DFT results

According to HSE06 hybrid DFT, monoclinic BiAc$_{2}$Li$_{4}$Na$_{2}$Sb$_{3}$ in Cm, no. 8 has a mean Na-site bond distance (CN = 12) of 3.183 angstrom.

At the HSE06 hybrid DFT level, monoclinic NaCsI$_{2}$O$_{6}$ in Pm, no. 6 shows a mean Na-site bond distance (CN = 12) of 3.153 angstrom.